[transition-state theory on ωB97M(2)//PBE0-D3(BJ)] gas-phase reaction GaCl2(OiPr) → GaCl2(OH) + propene (remark: not checked against measurements): lg(k∞/s⁻¹) at T = 200 °C = -13.2, lg(k∞/s⁻¹) at T = 300 °C = -8.4, lg(k∞/s⁻¹) at T = 400 °C = -5.1
[transition-state theory on PBE0-D3(BJ)] gas-phase reaction BCl2(NiPr2) → BCl2(NHiPr) + propene (remark: not checked against measurements): lg(k∞/s⁻¹) at T = 200 °C = -19.3, lg(k∞/s⁻¹) at T = 300 °C = -13.4, lg(k∞/s⁻¹) at T = 400 °C = -9.3
[transition-state theory on r²SCAN-D4//PBE0-D3(BJ)] gas-phase reaction Y(OMe)3 → YH(OMe)2 + HCHO (remark: not checked against measurements; the saddle lies below the separated products): lg(k∞/s⁻¹) at T = 200 °C = -12.4, lg(k∞/s⁻¹) at T = 300 °C = -7.1, lg(k∞/s⁻¹) at T = 400 °C = -3.4
[transition-state theory on ωB97M-V//PBE0-D3(BJ)] gas-phase reaction HfCl3(NEtMe) → HfCl3(NHMe) + C2H4 (remark: not checked against measurements): lg(k∞/s⁻¹) at T = 200 °C = -23.3, lg(k∞/s⁻¹) at T = 300 °C = -16.9, lg(k∞/s⁻¹) at T = 400 °C = -12.4
[transition-state theory on ωB97M(2)//PBE0-D3(BJ)] gas-phase reaction AlH2(NHtBu) → AlH2(NH2) + Me2C=CH2 (remark: not checked against measurements): lg(k∞/s⁻¹) at T = 200 °C = -21.7, lg(k∞/s⁻¹) at T = 300 °C = -15.5, lg(k∞/s⁻¹) at T = 400 °C = -11.1
[transition-state theory on ωB97M-V//PBE0-D3(BJ)] gas-phase reaction SiH3(CH2tBu) → SiH2 + neopentane (remark: not checked against measurements): lg(k∞/s⁻¹) at T = 200 °C = -18.6, lg(k∞/s⁻¹) at T = 300 °C = -13.0, lg(k∞/s⁻¹) at T = 400 °C = -9.0
[transition-state theory on CCSD(T)//PBE0-D3(BJ)] gas-phase reaction Ge(iBu)Cl3 → GeHCl3 + Me2C=CH2 (remark: not checked against measurements): lg(k∞/s⁻¹) at T = 200 °C = -22.0, lg(k∞/s⁻¹) at T = 300 °C = -15.9, lg(k∞/s⁻¹) at T = 400 °C = -11.5
[transition-state theory on ωB97M-V//PBE0-D3(BJ)] gas-phase reaction AlEt3 → AlHEt2 + C2H4 (remark: not checked against measurements): lg(k∞/s⁻¹) at T = 200 °C = -1.5, lg(k∞/s⁻¹) at T = 300 °C = 1.0, lg(k∞/s⁻¹) at T = 400 °C = 2.8
[transition-state theory on PBE0-D3(BJ)] the gas-phase reaction Ge(OEt)2 → Ge(OH)(OEt) + C2H4 (remark: not checked against measurements): lg(k∞/s⁻¹) at T = 200 °C = -15.5, lg(k∞/s⁻¹) at T = 300 °C = -10.4, lg(k∞/s⁻¹) at T = 400 °C = -6.8
[transition-state theory on ωB97M(2)//PBE0-D3(BJ)] gas-phase reaction SeH(NMe2) → Se + HNMe2 (remark: not checked against measurements; the products need a change of spin): lg(k∞/s⁻¹) at T = 200 °C = -2.5, lg(k∞/s⁻¹) at T = 300 °C = 0.2, lg(k∞/s⁻¹) at T = 400 °C = 2.1
[transition-state theory on CCSD(T)//PBE0-D3(BJ)] gas-phase reaction GeH3(SH) → GeH2 + H2S (remark: not checked against measurements): lg(k∞/s⁻¹) at T = 200 °C = -9.1, lg(k∞/s⁻¹) at T = 300 °C = -5.1, lg(k∞/s⁻¹) at T = 400 °C = -2.3
[transition-state theory on ωB97M-V//PBE0-D3(BJ)] gas-phase reaction GaH2(OEt) → GaH3 + MeCHO (remark: not checked against measurements; the saddle lies below the separated products): lg(k∞/s⁻¹) at T = 200 °C = -0.8, lg(k∞/s⁻¹) at T = 300 °C = 1.6, lg(k∞/s⁻¹) at T = 400 °C = 3.4
[transition-state theory on PBE0-D3(BJ)] gas-phase reaction SnH3(NEt2) → SnH3(NHEt) + C2H4 (remark: not checked against measurements): lg(k∞/s⁻¹) at T = 200 °C = -14.7, lg(k∞/s⁻¹) at T = 300 °C = -9.7, lg(k∞/s⁻¹) at T = 400 °C = -6.3
[transition-state theory on ωB97M(2)//PBE0-D3(BJ)] gas-phase reaction InH2(OEt) → InH3 + MeCHO (remark: not checked against measurements): lg(k∞/s⁻¹) at T = 200 °C = 0.5, lg(k∞/s⁻¹) at T = 300 °C = 2.7, lg(k∞/s⁻¹) at T = 400 °C = 4.3
[transition-state theory on ωB97M(2)//PBE0-D3(BJ)] gas-phase reaction AlH2Me → AlH + CH4 (remark: not checked against measurements): lg(k∞/s⁻¹) at T = 200 °C = -21.6, lg(k∞/s⁻¹) at T = 300 °C = -15.3, lg(k∞/s⁻¹) at T = 400 °C = -10.9
[transition-state theory on CCSD(T)//PBE0-D3(BJ)] gas-phase reaction GeH3(NHMe) → GeH4 + HN=CH2 (remark: not checked against measurements): lg(k∞/s⁻¹) at T = 200 °C = -26.0, lg(k∞/s⁻¹) at T = 300 °C = -19.2, lg(k∞/s⁻¹) at T = 400 °C = -14.4
[transition-state theory on r²SCAN-D4//PBE0-D3(BJ)] gas-phase reaction AlH2(NEtMe) → AlH3 + MeN=CHMe (remark: not checked against measurements; the saddle lies below the separated products): lg(k∞/s⁻¹) at T = 200 °C = -1.4, lg(k∞/s⁻¹) at T = 300 °C = 1.4, lg(k∞/s⁻¹) at T = 400 °C = 3.2
[transition-state theory on ωB97M-V//PBE0-D3(BJ)] gas-phase reaction SiF3(StBu) → SiF3(SH) + Me2C=CH2 (remark: not checked against measurements): lg(k∞/s⁻¹) at T = 200 °C = -6.3, lg(k∞/s⁻¹) at T = 300 °C = -2.8, lg(k∞/s⁻¹) at T = 400 °C = -0.2
[transition-state theory on CCSD(T)//PBE0-D3(BJ)] gas-phase reaction SiH3(NiPr2) → SiH(NiPr2) + H2 (remark: not checked against measurements): lg(k∞/s⁻¹) at T = 200 °C = -15.1, lg(k∞/s⁻¹) at T = 300 °C = -10.1, lg(k∞/s⁻¹) at T = 400 °C = -6.6
[transition-state theory on ωB97M(2)//PBE0-D3(BJ)] gas-phase reaction TeH(NMe2) → Te + HNMe2 (remark: not checked against measurements; the products need a change of spin): lg(k∞/s⁻¹) at T = 200 °C = -2.3, lg(k∞/s⁻¹) at T = 300 °C = 0.4, lg(k∞/s⁻¹) at T = 400 °C = 2.3
[transition-state theory on PBE0-D3(BJ)] gas-phase reaction TeH(NCO) → Te + HNCO (remark: not checked against measurements; the products need a change of spin): lg(k∞/s⁻¹) at T = 200 °C = -4.9, lg(k∞/s⁻¹) at T = 300 °C = -1.7, lg(k∞/s⁻¹) at T = 400 °C = 0.6
[transition-state theory on CCSD(T)//PBE0-D3(BJ)] gas-phase reaction SiH3(OMe) → SiH2 + MeOH (remark: not checked against measurements): lg(k∞/s⁻¹) at T = 200 °C = -22.2, lg(k∞/s⁻¹) at T = 300 °C = -15.9, lg(k∞/s⁻¹) at T = 400 °C = -11.5
[transition-state theory on CCSD(T)//PBE0-D3(BJ)] the gas-phase reaction SeHF → Se + HF (remark: not checked against measurements; the products need a change of spin): lg(k∞/s⁻¹) at T = 200 °C = -8.9, lg(k∞/s⁻¹) at T = 300 °C = -5.0, lg(k∞/s⁻¹) at T = 400 °C = -2.2
[transition-state theory on ωB97M(2)//PBE0-D3(BJ)] gas-phase reaction GaCl2(NHEt) → GaCl2(NH2) + C2H4 (remark: not checked against measurements): lg(k∞/s⁻¹) at T = 200 °C = -21.8, lg(k∞/s⁻¹) at T = 300 °C = -15.7, lg(k∞/s⁻¹) at T = 400 °C = -11.4